DFT results

Q: What does HSE06 on r2SCAN geometries give for B substituting for Si at the 90° Shockley partial in cubic Si (Fd-3m, No. 227) (Burgers vector 1/6⟨112⟩, line along ⟨110⟩, glide plane (111), core structure: glide set, with the single-period reconstruction, one defect per 15.4 Å of line) (remark: the same calculation in r2SCAN missed its lab check)?
A: The defect–dislocation binding energy at EF = EV + 0.1 eV, positive for attraction is 0.44 eV and the defect–dislocation binding energy at EF = EV + 0.98 eV, positive for attraction is 0.44 eV.

Task: estimate the r2SCAN result for the fluorine interstitial in quartz (SiO2) (P3221, No. 154) (charge-state-specific ground-state geometry) (remark: not checked against measurements).
Answer: transition level ε(0/1−) measured from the VBM 1.31 eV, dε(0/-1)/dP, referenced to the VBM 1 meV/GPa and pressure derivative of the (0/-1) level depth below the conduction-band minimum 93 meV/GPa

Q: What does ωB97M-V//ωB97X-D3(BJ) give for the gas-phase oxidative addition Ru(C2H5)Cp(CO) + H2 → RuH2(C2H5)Cp(CO) (remark: this method missed its lab check on transition metals' reaction enthalpies; a species has a lower, rearranged form)?
A: The ΔrH(298 K) is -24.6 kJ mol⁻¹, the Gibbs free energy of reaction at 100 °C and 1 bar is 18.3 kJ mol⁻¹, the Gibbs free energy of reaction at 200 °C and 1 bar is 30.5 kJ mol⁻¹, the Gibbs free energy of reaction at 300 °C and 1 bar is 42.8 kJ mol⁻¹ and the Gibbs free energy of reaction at 400 °C and 1 bar is 55.2 kJ mol⁻¹.

Q: What does HSE06 on r2SCAN geometries give for ZnO (space group P63mc) doped with 1.2×10²¹ cm⁻³ H (2.78% of the O sublattice) (periodic dopant array, charge state q = 0, cell fixed to the undoped r2SCAN lattice, local symmetry 3m, no SOC) (remark: this method missed its lab check; another form is close in energy, and other methods may prefer it)?
A: The Fermi energy EF above the valence-band maximum (VBM) is 3.608 eV, the upward shift of the absorption onset energy is 1.239 eV, the electron optical effective mass is 0.507 m_0 and the ωp (unscreened) is 1.79 eV.

Q: What does PBEsol give for a 3-atom Sn cluster on monolayer WSe2 (unreacted with the surface) (remark: the same calculation in r2SCAN+rVV10 missed its lab check)?
A: The energy of the heaped or upright form less the flat-lying form is 0.04 eV.

Q: What does r2SCAN on r2SCAN+rVV10 geometries give for a C atom (in C8H23HfN4; bonded to 3 H and N; one of 7 alike) of reacted Hf(NMe2)4 (split into C8H23HfN4 (on W) and H (on W)) on clean W(110) surface (surface coverage 0.88 nm⁻²) (remark: other products may be lower)?
A: The ground-state partial charge on C from Bader analysis is 0.29 e, the net Bader charge of the core-ionized carbon atom, core-hole charge included is -0.82 e, the ΔN_Bader of the adsorbate (core-hole state minus ground state, overestimates charge transfer) is 0.57 and the max–min spread in initial-state C 1s chemical shifts among like atoms is 0.40 eV.

Task: estimate the HSE06 result for a complex of the fluorine interstitial and the fluorine interstitial in monoclinic InGaZnO4 (P2/m, No. 10) (Ga and Zn ordered in rows, charge -1, spin 1/2, about Cs symmetry, nucleus: O with 2 Ga at 1.91 Å and 1 Zn at 2.24 Å, part of the defect and with the most spin) (remark: this charge is never the stable one).
Answer: principal component of A(¹⁷O) with the smallest absolute value 77.5 MHz, ¹⁷O principal hyperfine coupling constant (middle by magnitude) 78.9 MHz, ¹⁷O principal hyperfine coupling constant (largest in magnitude) -287 MHz and core spin-polarisation contribution to A_iso(¹⁷O) 104 MHz

Task: estimate the HSE06 (partly with r2SCAN force constants) + T-matrix and Boltzmann transport result for a phosphorus-on-oxygen substitution in α-Al2O3 (orientationally averaged, 1×10²⁰ cm⁻³ defects in the +5 charge state, P displaced on relaxation into an interstitial–vacancy-like pair, without phonon–carrier scattering) (remark: the same calculation in r2SCAN missed its lab check on dopants that give free carriers; the defect's scattering is probably a little low).
Answer: kL (T = 300 K, boundary scattering length 20 nm) 8.76 W m⁻¹ K⁻¹, kL (T = 300 K, boundary scattering length 100 nm) 12.7 W m⁻¹ K⁻¹ and kL (T = 300 K, boundary scattering length 1000 nm) 18.3 W m⁻¹ K⁻¹

Q: What does harmonic transition-state theory on RPBE//rev-vdW-DF2 give for SiF2CH3* → SiFCH3* + F* on the Si-terminated CoSi2(111) surface?
A: The decadic logarithm of the forward rate coefficient in s⁻¹ at 200 °C is 7.1, the decadic logarithm of the forward rate coefficient in s⁻¹ at 300 °C is 8.0, the decadic logarithm of the forward rate coefficient in s⁻¹ at 400 °C is 8.6 and the log10 of the backward rate constant in site⁻¹ s⁻¹ at 300 °C and unit coverages is 10.6.

Task: estimate the r2SCAN+rVV10 result for scandium-doped AlN, rocksalt phase, doping level 20.8% of cation sites (zero pressure, one Al38Sc10N48 SQS).
Answer: average Bader charge per Al atom 2.53 e, average Bader charge per Sc atom 1.89 e and average Bader charge per N atom -2.40 e

Task: estimate the r2SCAN + T-matrix and Boltzmann transport result for a germanium-on-phosphorus substitution in zinc-blende BP (F-43m, No. 216) (defect charge -1, concentration 1e20 cm⁻³, carrier-phonon scattering not included) (remark: this method missed its lab check on dopants that give free carriers).
Answer: phonon heat conductivity at a temperature of 200 K 326 W m⁻¹ K⁻¹, phonon heat conductivity at a temperature of 400 K 147 W m⁻¹ K⁻¹ and phonon heat conductivity at a temperature of 600 K 103 W m⁻¹ K⁻¹

Task: estimate the r2SCAN+rVV10 result for the reaction H2O(g) → OH* + H* (dissociative adsorption) at the two atoms of one dimer (bare As and bare As) on clean (001) surface of GaAs in the c(4×4)β structure (at the center dimer of a dimer block, 1.28 nm² supercell).
Answer: length of the newly formed O-As bond in the product 1.88 Å and length of the newly formed H-As bond in the product 1.51 Å

Task: estimate the optB88-vdW//rev-vdW-DF2 result for the reaction Mo((CH3)3CN)(N(CH3)2)2* → Mo((CH3)3CN)(N(CH3)2)* + N(CH3)2* on Si-terminated hexagonal MoSi2(10-11) (remark: the same calculation in rev-vdW-DF2 missed its lab check; only an estimate, as no saddle converged).
Answer: activation energy (Ea) relative to the adsorbed reactant state 0.35 eV

Q: What does PBEsol give for O migration by the interstitial mechanism in Nb (Im-3m) (path: the lowest for long-range travel) (remark: this method makes the host too soft in shear; an unconfirmed saddle; this method missed its lab check)?
A: The biaxial strain sensitivity of the activation energy for migration, (110) plane, tension positive, signed minimum over orientations is -31 meV/%, the biaxial strain sensitivity of the activation energy for migration, (110) plane, tension positive, signed maximum over orientations is 16 meV/%, the lower limit over orientations of the slope of hopping barrier versus tensile strain, uniaxial loading along [100] is -27 meV/% and the upper limit over orientations of the slope of hopping barrier versus tensile strain, uniaxial loading along [100] is 24 meV/%.

Q: What does rev-vdW-DF2//r2SCAN+rVV10 give for MeSH adsorbed on bare Cu2O(111) (non-dissociative adsorption, θ = 0.81 nm⁻²) (remark: not checked against measurements)?
A: The Ead (negative values indicate attraction to the surface) is -1.41 eV.

Q: What does r2SCAN with semicore states give for an O atom (bonded to 1 Ga and 3 Zn at 1.85 to 2.08 Å) in a-InGaZnO (In:Ga:Zn = 2:1:2) (quenched structure 3, no defects) (remark: such values missed their lab check; a learned potential made the glass)?
A: The ¹⁷O quadrupolar coupling constant C_Q is -2.83 MHz.